Calculated properties

1. orthorhombic Au8InMg2 [Immm, no. 71]: DFT-r2SCAN enthalpy of formation -0.30 eV/atom
2. tetragonal Ag3AlZn12 [P4/mmm, no. 123]: DFT-r2SCAN enthalpy of formation 0.02 eV/atom
3. Zr2NbC3 [Pnma]: DFT-r2SCAN enthalpy of formation -0.89 eV/atom
4. cubic Co3H4Mn [Pm-3m, no. 221]: DFT-r2SCAN enthalpy of formation -0.01 eV/atom